{"formula": "Li2CaNpCl8", "sg": "P-1", "xc": "r²SCAN+rVV10", "net spin moment [μB/atom]": 0.25}
{"formula": "YMn10Fe2", "sg": "C222_1", "xc": "r²SCAN", "net spin moment [μB/atom]": 0.00}
{"formula": "K3CaNp2O9", "sg": "P3m1", "xc": "r²SCAN+U", "net spin moment [μB/atom]": 0.07}
{"formula": "Fr2NaGdF6", "sg": "Fm-3m", "xc": "r²SCAN", "net spin moment [μB/atom]": 0.70}